## alpha-tungstia in P4/nmm, +1% [110] uniaxial strain
PBE results
energy relative to the unstrained cell: 2.116 meV/atom
uniaxial stress, positive in tension: 4.781 GPa

## HfGe₂Si₃N₈ in C2, biaxially strained by -1% in the (001) plane
PBEsol results
energy relative to the unstrained cell: 2.731 meV/atom
mean in-plane stress, positive in tension: -3.954 GPa

## LaRu₂Ge₂ in I4/mmm, under biaxial strain of +2% in the (110) plane, other dimensions fixed
MACE-MPA-0 (machine-learned potential) results
energy relative to the unstrained cell: 12.46 meV/atom
mean in-plane stress, positive in tension: 4.970 GPa

## SrAgAs in P6₃/mmc, +1.2% [1-100] uniaxial strain
LDA results
energy relative to the unstrained cell: 1.055 meV/atom
uniaxial stress, positive in tension: 1.367 GPa